Simulation summary

## Hf₂SnGeO₈ (space group I4̄m2), under +1.5% shear between [110] and [001]
DFT (PBEsol) results
E_strain: 0.556 meV atom⁻¹
shearing stress (τ): 0.983 GPa

## TiPtSi₂ (space group Pmmm), uniaxial strain ε = -1% along [010]
r2SCAN meta-GGA results
density of states N(E) averaged over approximately EF ± 0.2 eV: 0.520 states/eV per atom
Fermi velocity averaged over the Fermi surface: 4.965 10⁵ m/s
E_strain: 0.265 meV atom⁻¹
axial stress under uniaxial loading (tensile positive): -0.380 GPa

## ScPS2Se2 (space group P1)
DFT (PBEsol) results
lowest Γ-point phonon frequency excluding acoustic modes (imaginary reported as negative): 58.20 cm⁻¹

## Hf5Ga2C3 (space group R-3m), -1.6% biaxial strain in the (10-10) plane
r2SCAN meta-GGA results
ε⊥ (normal to the (101̄0) plane): 0.792 %

## Mg₂HgZnS₄ (space group I4̄2m)
r2SCAN meta-GGA results
mean atomic volume: 22.5 Å³ per atom

## Pt3Mn4 (space group R3)
r2SCAN meta-GGA results
remark: not the ground state
ΔHf: -0.44 eV per atom

## NbMoS₄ (space group R3m), under +4.5% shear between [112̄0] and [11̄00]
r2SCAN+D3(BJ) results
density of states N(E) averaged over approximately EF ± 0.2 eV: 0.432 states/eV per atom
E_strain: 8.330 meV atom⁻¹
shearing stress (τ): 3.216 GPa

## Hf₆GeAs₂ (space group P3)
revTPSS results
remark: doubtful: it includes the strain energy of another functional's geometry
ΔHf: -0.82 eV per atom